Ir6O(0001) surface (P-3m1), slab: large / r2SCAN / adsorption energy of H by r2SCAN: -0.57 eV / adsorption energy of CH3 by r2SCAN: 0.23 eV / adsorption energy of H less that of CH3 by r2SCAN: -0.81 eV
gamma-TiAl (P4/mmm), (100) surface / r2SCAN / surface energy: 2.08 J/m2
Ba4LaSbSe4 (I4/m) / r2SCAN+rVV10 / density: 5.21 g/cm³ / energy above competing phases: 51 meV/atom / cohesive energy: 4.84 eV/atom
Sr39LaCu15CdO64 (C2) / r2SCAN+U / volume: 14.3 Å³/atom